Calculated properties

We ran DFT (PBEsol) on the band of the Si-O stretch of OH bonded to Si (mixed with the motion of the slab's own bonds; 3 modes per cell) at the reacting site after the step Y-O-H* + HfCl4 → Y-O-HfCl3* + HCl (earlier: YCp3 binds at O-H and loses Cp as CpH, then H2O replaces the grafted group's Cp with OH, releasing CpH (twice)) on hydroxylated α-cristobalite SiO2(101) (single silanols, 4.9 OH/nm²) (1.6 nm² supercell) (remark: another conformer than in r2SCAN+rVV10; one OH had gained or lost an atom beforehand, which the equation doesn't show; the product may have lower forms) and found that its mean internuclear distance r of the bonds taking part in the stretch is 1.637 Å.